Computed values

the reaction MoH2Cp2(g) + 5 SiH2Cl2(g) → MoSi2(s) + 3 SiCl2(g) + 5 C2H2(g) + 4 H2(g) + 4 HCl(g) was studied in RPBE//rev-vdW-DF2 (remark: this method missed its lab check, putting depositions too far uphill), where its electronic reaction energy equals 15.04 eV, its reaction free energy with each gas at 1 bar (200 °C) equals 7.26 eV, its reaction free energy with each gas at 1 bar (300 °C) equals 5.81 eV and its reaction free energy with each gas at 1 bar (400 °C) equals 4.34 eV. Within optB88-vdW//rev-vdW-DF2, the reaction 6 Al(N(CH3)2)3(g) + TiCpCl3(g) → Al3Ti(s) + 3 AlCl(g) + 18 CH3NCH2(g) + 5/2 C2H2(g) + 9 H2(g) (remark: this method missed its lab check, putting depositions too far uphill) is found to have an electronic reaction energy of 36.27 eV, a reaction free energy with each gas at 1 bar (200 °C) of 14.16 eV, a reaction free energy with each gas at 1 bar (300 °C) of 10.29 eV and a reaction free energy with each gas at 1 bar (400 °C) of 6.40 eV. Within r²SCAN+rVV10//rev-vdW-DF2, the reaction [RuF5]2(g) + 14 SiH2Cl2(g) → Ru2Si3(s) + 5 SiCl2F2(g) + 6 SiHCl3(g) + 11 H2(g) (remark: this method missed its lab check, putting depositions too far uphill) is found to have an electronic reaction energy of -23.61 eV, a reaction free energy with each gas at 1 bar (200 °C) of -27.07 eV, a reaction free energy with each gas at 1 bar (300 °C) of -27.70 eV and a reaction free energy with each gas at 1 bar (400 °C) of -28.34 eV. the reaction Ru(CO)5(g) + 6 AlH3(N(CH3)3)(g) → RuAl6(s) + 6 N(CH3)3(g) + 5 CO(g) + 9 H2(g) was studied in optB88-vdW//rev-vdW-DF2 (remark: this method missed its lab check, putting depositions too far uphill), where its electronic reaction energy equals 2.34 eV, its reaction free energy with each gas at 1 bar (200 °C) equals -5.98 eV, its reaction free energy with each gas at 1 bar (300 °C) equals -7.58 eV and its reaction free energy with each gas at 1 bar (400 °C) equals -9.18 eV. the reaction Ru(tmm)(CO)3(g) → Ru(s) + 4 C(s) + 3/2 CO2(g) + 3/2 CH4(g) (tmm: trimethylenemethane) was studied in RPBE//rev-vdW-DF2 (remark: this method missed its lab check, putting depositions too far uphill), where its electronic reaction energy equals -2.65 eV, its reaction free energy with each gas at 1 bar (200 °C) equals -3.63 eV, its reaction free energy with each gas at 1 bar (300 °C) equals -3.83 eV and its reaction free energy with each gas at 1 bar (400 °C) equals -4.01 eV. Within optB88-vdW//rev-vdW-DF2, the reaction Mo((CH3)3CN)2(N(CH3)2)2(g) + 3/4 NH3(g) → Mo(s) + 5/2 CH3C(CH3)NH(g) + 2 HN(CH3)2(g) + 1/4 CH3CN(g) (remark: this method missed its lab check, putting depositions too far uphill) is found to have an electronic reaction energy of 2.17 eV, a reaction free energy with each gas at 1 bar (200 °C) of -0.40 eV, a reaction free energy with each gas at 1 bar (300 °C) of -0.90 eV and a reaction free energy with each gas at 1 bar (400 °C) of -1.40 eV. the reaction Ru(C6H6)(chd)(g) + 24 H2O(g) → Ru(s) + 12 CO2(g) + 31 H2(g) (chd: 1,3-cyclohexadiene) was studied in rev-vdW-DF2 (remark: this method missed its lab check, putting depositions too far uphill), where its electronic reaction energy equals 10.04 eV, its reaction free energy with each gas at 1 bar (200 °C) equals -4.56 eV, its reaction free energy with each gas at 1 bar (300 °C) equals -6.47 eV and its reaction free energy with each gas at 1 bar (400 °C) equals -8.46 eV. Within r²SCAN+rVV10//rev-vdW-DF2, the reaction WO2Cl2(g) + 5/2 Si2H6(g) → WSi2(s) + SiCl2(g) + 2 SiO(g) + 15/2 H2(g) (remark: this method missed its lab check, putting depositions too far uphill) is found to have an electronic reaction energy of 2.49 eV, a reaction free energy with each gas at 1 bar (200 °C) of -1.66 eV, a reaction free energy with each gas at 1 bar (300 °C) of -2.45 eV and a reaction free energy with each gas at 1 bar (400 °C) of -3.23 eV.